DFT results

| Compound | Symmetry | System | Method | Remark | Result |
|---|---|---|---|---|---|
| 3C-carborundum | F-43m, No. 216 | carbon-site fluorine, lowest-energy configuration for each charge state | DD-r²SCAN | not checked against measurements | algebraically smallest eigenvalue of P_ij, the elastic dipole tensor, in the +3 charge state with E_F at the valence-band edge (positive if the crystal expands) 4.5 eV; P_2 (principal elastic dipole components ordered P_1 ≤ P_2 ≤ P_3, positive = expansive), q = +3, E_F = E_VBM 7.5 eV; largest principal elastic dipole component, q = +3, Fermi level referenced to and set at the VBM (positive sign for lattice dilation) 7.5 eV |
| theta-aluminium oxide | - | aluminum vacancy, lowest-energy configuration for each charge state | HSE06 | the supercell may bias an open shell's anisotropy; not checked against measurements | algebraically smallest eigenvalue of P_ij, the elastic dipole tensor, in the -1 charge state with E_F at the valence-band edge (positive if the crystal expands) -12.7 eV; P_2 (principal elastic dipole components ordered P_1 ≤ P_2 ≤ P_3, positive = expansive), q = -1, E_F = E_VBM -3.7 eV; largest principal elastic dipole component, q = -1, Fermi level referenced to and set at the VBM (positive sign for lattice dilation) 7.8 eV |
| wurtzite GaN | P63mc | Al on Ga's site next to F on N's site, in its lowest form at each charge | r2SCAN | not checked against measurements | lowest eigenvalue of the elastic dipole tensor in charge state 0 (positive for lattice expansion) -4.6 eV; median of the three elastic dipole tensor eigenvalues for the defect with charge 0 (positive when the crystal tends to expand) 5.4 eV; highest principal component of the elastic dipole tensor, P_max (charge state 0, positive for expansion of the host) 13.1 eV |
| alpha-quartz silicon dioxide | P3221, No. 154 | oxygen-site fluorine next to silicon-site arsenic, lowest-energy configuration for each charge state | r2SCAN | the pair may not be bound; not checked against measurements | algebraically smallest eigenvalue of P_ij, the elastic dipole tensor, in the +2 charge state with E_F at the valence-band edge (positive if the crystal expands) -8.5 eV; P_2 (principal elastic dipole components ordered P_1 ≤ P_2 ≤ P_3, positive = expansive), q = +2, E_F = E_VBM -1.6 eV; largest principal elastic dipole component, q = +2, Fermi level referenced to and set at the VBM (positive sign for lattice dilation) 1.3 eV |